4H-silicon carbide [P6_3mc, hexagonal], aluminum incorporated on the carbon sublattice (Al_C), 4H, q = +4, Cs symmetry | r²SCAN | shortest Al–C bond length at the defect (96-site supercell, single k-point): 1.986 angstrom | total spin magnetic moment: 1 μ_B